DFT results

Calculations on the reaction Ru(tmm)(CO)3* → Ru(CH2C(CH)CH2)(CO)3* + H* on Al-terminated RuAl(100) precovered with 16.1 H per nm² (1.61 nm² cell, tmm: trimethylenemethane) with harmonic transition-state theory on r²SCAN+rVV10//rev-vdW-DF2 (remark: the same calculation in rev-vdW-DF2 missed its lab check on clean surfaces' barriers; may be too fast, as any rise to the separated fragments isn't counted) yield a log10(k<sub>1</sub>/s⁻¹), forward step, T = 200 °C of -3.6, a log10(k<sub>1</sub>/s⁻¹), forward step, T = 300 °C of -0.6 and a log10(k<sub>1</sub>/s⁻¹), forward step, T = 400 °C of 1.5.

With harmonic transition-state theory on rev-vdW-DF2, we obtain for the reaction cyclo[C(CHCH<sub>3</sub>)CHCHCHCH]* → cyclo[C(CHCH<sub>2</sub>)CHCHCHCH]* + H* on Al-terminated NiAl(100) (remark: this method missed its lab check on barriers; the barrier may be too low, as DFT didn't follow the whole path) a log10(k<sub>1</sub>/s⁻¹), forward step, T = 200 °C of 4.4, a log10(k<sub>1</sub>/s⁻¹), forward step, T = 300 °C of 5.8, a log10(k<sub>1</sub>/s⁻¹), forward step, T = 400 °C of 6.8, a log10 k<sub>b</sub> (s⁻¹ per site, unit coverages) at 300 °C of 1.6 and a log10 of the reaction probability per gas-surface collision at 300 °C of 0.0.

With harmonic transition-state theory on RPBE//rev-vdW-DF2, we obtain for the reaction Ir(EtCp)(CO)2* + O* → Ir(CO)2* + cyclo[C(CH2CH3)(O)CHCHCHCH]* on Ir(111) precovered with 7.4 O per nm² (1.61 nm² cell) (remark: the barrier may be too low, as DFT didn't follow the whole path; DFT didn't follow the whole path; may be too fast, as any rise to the separated fragments isn't counted) a log₁₀(k<sub>1</sub>/s⁻¹), forward step, per site with θ = 1 for each adsorbed reactant, T = 200 °C of -5.8, a log₁₀(k<sub>1</sub>/s⁻¹), forward step, per site with θ = 1 for each adsorbed reactant, T = 300 °C of -2.4 and a log₁₀(k<sub>1</sub>/s⁻¹), forward step, per site with θ = 1 for each adsorbed reactant, T = 400 °C of -0.1.

With harmonic transition-state theory on RPBE//rev-vdW-DF2, we obtain for the surface reaction SiHCl<sub>3</sub>(ads) → SiHCl<sub>2</sub>(ads) + Cl(ads) on Co/Si-terminated CoSi(100) initially covered with PF<sub>3</sub> at 4.3 per nm² (slab cell with a surface area of 1.17 nm²) (remark: an adsorbed state may be short-lived; the saddle has no imaginary mode on a rigid slab; an earlier saddle may be higher; the reactant is unbound in this method, so this means little) a log10(k<sub>1</sub>/s⁻¹), forward step, T = 200 °C of -16.1, a log10(k<sub>1</sub>/s⁻¹), forward step, T = 300 °C of -11.4 and a log10(k<sub>1</sub>/s⁻¹), forward step, T = 400 °C of -8.0.

With harmonic transition-state theory on r²SCAN+rVV10//rev-vdW-DF2, we obtain for the surface reaction CH<sub>3</sub>NH* → CH<sub>3</sub>* + NH* on tetragonal MoSi<sub>2</sub>(110) (Mo/Si termination) (remark: the same calculation in rev-vdW-DF2 missed its lab check on barriers) a log10(k<sub>1</sub>/s⁻¹), forward step, T = 200 °C of -2.7, a log10(k<sub>1</sub>/s⁻¹), forward step, T = 300 °C of 0.1, a log10(k<sub>1</sub>/s⁻¹), forward step, T = 400 °C of 2.1 and a log10 k<sub>b</sub> (s⁻¹ per site, unit coverages) at 300 °C of -6.9.

Calculations on the reaction Ir(PF3)* → Ir* + PF3* on Si-terminated IrSi(011) (axes b < a < c) precovered with 10.2 P per nm² (slab cell with a surface area of 1.57 nm²) with harmonic transition-state theory on RPBE//rev-vdW-DF2 yield a log10(k<sub>1</sub>/s⁻¹), forward step, T = 200 °C of -4.3, a log10(k<sub>1</sub>/s⁻¹), forward step, T = 300 °C of -1.2 and a log10(k<sub>1</sub>/s⁻¹), forward step, T = 400 °C of 0.9.

Calculations on the reaction Ni(tmeda)Cl2* → NiCl2* + tmeda* on Al-terminated Ni2Al3(10-11) (tmeda: tetramethylethylenediamine) with harmonic transition-state theory on r²SCAN+rVV10//rev-vdW-DF2 (remark: the same calculation in rev-vdW-DF2 missed its lab check on barriers; may be bound too weakly, as this method favours another spin; it probably has a faster way to split; no saddle, and the path may rise further) yield a log10(k<sub>1</sub>/s⁻¹), forward step, T = 200 °C of 8.7, a log10(k<sub>1</sub>/s⁻¹), forward step, T = 300 °C of 9.4, a log10(k<sub>1</sub>/s⁻¹), forward step, T = 400 °C of 9.9, a log10 k<sub>b</sub> (s⁻¹ per site, unit coverages) at 300 °C of 7.7 and a log10 of the reaction probability per gas-surface collision at 300 °C of 0.0.

Calculations on the reaction Ru(hfac)2(CO)2* → Ru(hfac)(CO)2* + hfac* on Ru(0001) precovered with 5.0 H per nm² (1.59 nm² cell, hfac: hexafluoroacetylacetonate) with harmonic transition-state theory on optB88-vdW//rev-vdW-DF2 (remark: the same calculation in rev-vdW-DF2 missed its lab check on clean surfaces' barriers; the search may have missed a lower arrangement of the layer; DFT didn't follow the whole path; may be too fast, as any rise to the separated fragments isn't counted) yield a log10(k<sub>1</sub>/s⁻¹), forward step, T = 200 °C of 6.3, a log10(k<sub>1</sub>/s⁻¹), forward step, T = 300 °C of 7.7 and a log10(k<sub>1</sub>/s⁻¹), forward step, T = 400 °C of 8.7.

Calculations on the decomposition of surface-bound Si<sub>2</sub>Cl<sub>6</sub> to surface-bound SiCl<sub>2</sub>SiCl<sub>3</sub> and Cl on Si-terminated PtSi(011) (b < a < c) bearing an Pt precoverage of 17.7 per nm² (slab cell with a surface area of 1.58 nm²) with harmonic transition-state theory on RPBE//rev-vdW-DF2 (remark: may be too fast, as any rise to the separated fragments isn't counted; the reactant is unbound in this method, so this means little) yield a log10(k<sub>1</sub>/s⁻¹), forward step, T = 200 °C of 8.3, a log10(k<sub>1</sub>/s⁻¹), forward step, T = 300 °C of 8.9 and a log10(k<sub>1</sub>/s⁻¹), forward step, T = 400 °C of 9.4.

Calculations on chlorine loss from adsorbed NiCl<sub>2</sub> (NiCl<sub>2</sub>* → NiCl* + Cl*) on the Ni/Si-terminated NiSi(010) slab with bulk axes b < a < c with harmonic transition-state theory on r²SCAN+rVV10//rev-vdW-DF2 (remark: the same calculation in rev-vdW-DF2 missed its lab check on barriers; the saddle has no imaginary mode on a rigid slab; it probably has a faster way to split) yield a log10(k<sub>1</sub>/s⁻¹), forward step, T = 200 °C of 11.7, a log10(k<sub>1</sub>/s⁻¹), forward step, T = 300 °C of 11.8, a log10(k<sub>1</sub>/s⁻¹), forward step, T = 400 °C of 11.9, a log10 k<sub>b</sub> (s⁻¹ per site, unit coverages) at 300 °C of 6.4 and a log10 of the reaction probability per gas-surface collision at 300 °C of 0.0.

With harmonic transition-state theory on RPBE//rev-vdW-DF2, we obtain for the reaction Hf(N(CH3)2)2(NH3)(Cp)* → Hf(N(CH3)2)2(NH2)(Cp)* + H* on Hf/N-terminated HfN(100) (remark: the barrier may be too low, as DFT didn't follow the whole path) a log10(k<sub>1</sub>/s⁻¹), forward step, T = 200 °C of 5.1, a log10(k<sub>1</sub>/s⁻¹), forward step, T = 300 °C of 6.5, a log10(k<sub>1</sub>/s⁻¹), forward step, T = 400 °C of 7.5 and a log10 k<sub>b</sub> (s⁻¹ per site, unit coverages) at 300 °C of -9.7.

With harmonic transition-state theory on rev-vdW-DF2, we obtain for the cleavage of AlH<sub>3</sub>I* into AlH<sub>3</sub>* and I* on Al/Cu-terminated η2-CuAl(001) (setting with b shortest and a longest) (remark: this method missed its lab check on barriers) a log10(k<sub>1</sub>/s⁻¹), forward step, T = 200 °C of 8.3, a log10(k<sub>1</sub>/s⁻¹), forward step, T = 300 °C of 9.0, a log10(k<sub>1</sub>/s⁻¹), forward step, T = 400 °C of 9.5 and a log10 k<sub>b</sub> (s⁻¹ per site, unit coverages) at 300 °C of 8.1.